DFT results

amorphous In-Ga-Zn oxide (In:Ga:Zn = 2:3:1), O atom (bonded to 2 In and 1 Ga at 1.87 to 2.21 Å), defect-free, quenched sample 2 / r2SCAN (remark: such values missed their lab check; a learned potential made the glass) / C_Q (e²qQ/h) of ¹⁷O 3.96 MHz / EFG asymmetry parameter η 0.26
t-ZrO2:Al (P42/nmc) with 6.25% Al on the cation sublattice and 1.56% charge-compensating V_O on the O sublattice, epitaxial constraint: polar phase (001), biaxial strain 0%, orientation of lowest energy for this phase, 1 SQS, Zr30Al2O63 / PBEsol (remark: not checked against measurements) / calculated bandgap energy (counting any defect levels) 3.81 eV
Rh (Fm-3m), La on Rh's site / PBEsol on r2SCAN geometries (remark: not checked against measurements) / La defect formation energy (reference: elemental bulk La) 0.71 eV
[Ru(NH2OH)(H2O)5]²⁺ dissolved in water, octahedral, singlet, ligand bound by 1 amine N, protonated at O on N; ligand, in any protonation state: hydroxylamine / B3LYP-D4/C-PCM with no outer waters / length of the bond between Ru and the amine N of the ligand 2.054 Å / shortest Ru–O(water) distance 2.135 Å / longest Ru–water bond distance 2.178 Å
clean amorphous Al2O3 surface, reaction AlCl3* + CO(g) → AlCl3(CO)* at a top Al atom (originally bonded to 3 O), 1.11 nm² supercell / r2SCAN+rVV10 (remark: not checked against measurements; a state may be metastable; one patch of a glass that a learned potential made) / energy change on ligand uptake -0.17 eV
germanium, nearest-neighbor v_Ge–v_Ge pair, at the measured lattice, charge -1, spin 1/2, about Cs symmetry, nucleus: Ge with 3 Ge at 2.47 to 2.49 Å, 4.39 Å from the atom with the most spin / r2SCAN on HSE06 geometries (remark: this charge is never the stable one; may be spin-contaminated) / net spin within the atom's Voronoi cell -0.047 electrons
the aqueous equilibrium [Al(C3H2O4)(H2O)4]⁺ ⇌ [Al(C3H2O4)(OH)(H2O)3] + H⁺, ligand, in any protonation state: malonate / ωB97M-V/SMD//B3LYP-D4 with 12 explicit outer waters (remark: this method missed its lab check; the method's mean absolute error on like measurements is 1.6 log units) / negative base-10 logarithm of the acid dissociation constant at 25 °C 6.9 / standard reaction free energy ΔG° at 25 °C 39.4 kJ mol⁻¹
amorphous TiO2 with 4.1 OH per nm², reaction O-[C3H9Si]* + Ru(EtCp)2 → O-Ru(EtCp)* + [C3H9Si]EtCp (Ru(EtCp)2 = bis(ethylcyclopentadienyl)ruthenium) at a full inhibitor layer of (dimethylamino)trimethylsilane (bound by SiMe3(NMe2) + H* → SiC3H9* + C2H7N; 3.4 per nm²), less one molecule per cell,, 1.46 nm² cell / HSE06-D3(BJ)//r2SCAN+rVV10 (remark: not checked against measurements; one patch of a glass that a learned potential made) / transition-state level, with the zero of energy at the separated reactants 3.35 eV / activation barrier relative to the adsorbed state 4.39 eV / final-state energy with products adsorbed, relative to reactants at infinite separation 2.46 eV / reaction energy from the separated reactants to the separated products 2.85 eV